Simulation summary

r2SCAN run on cubic YZrF6 (Fm-3m, cubic) (remark: without LO-TO splitting) finished: highest Γ-point phonon frequency = 530 cm^-1
HSE06 run on orthorhombic SnSi3 (Pmmn, orthorhombic), on the lattice of GeSi3 (remark: without LO-TO splitting) finished: highest Γ-point phonon frequency = 577 cm^-1